Simulation summary

formula  case  functional  remark  intensity-weighted average harmonic wavenumber [cm^-1]
OH-terminated α-Al$_2$O$_3$(0001) with 15.3 bridging OH nm⁻²  band of the umbrella of CH3 bonded to O (3 modes per cell) at the reacting site after the step O-H* + Hf(OMe)4 → O-Hf(OMe)3* + MeOH, in-plane cell area of 1.4 nm²  PBEsol  such values missed their lab check in r2SCAN+rVV10; the product may have lower forms  1393